As3 Cs1 Mn3 Na2 (P4/nmm)
functional: r²SCAN
magnetic moment: 0.00 μB per atom

Au1 Br1 F1 (C2/m)
functional: r²SCAN
magnetic moment: 0.00 μB per atom

Cs4 F6 Sn1 (Cm)
functional: HSE06
computed direct gap E$_g$^dir: 4.85 eV

MnV2O6 (P42/mnm)
functional: r2SCAN+U
E$_{form}$: -2.27 eV atom⁻¹
lab value: MnV2O6 (C2/m): formation enthalpy -477.9 kcal/mol, or -2.303 eV/atom (powder, 298.15 K, from the elements, solution calorimetry)

Bi2TeO6 (Cmce)
functional: PBE
magnetic moment: 0.00 μB per atom

I3 La2 (C2/m)
functional: r2SCAN+rVV10
E$_{form}$: -1.42 eV atom⁻¹

Cl4 F2 Nb1 V1 (C2/m)
functional: r2SCAN+U
max. atomic moment: 2.15 μ_B
magnetic polarization J: 0.00 T
ferromagnetic stabilization energy relative to the lowest competing magnetic order: -23.8 meV per magnetic atom

Al1 Sb3 Ti5 (P6$_3$/mcm)
functional: r²SCAN
magnetic moment: 0.00 μB per atom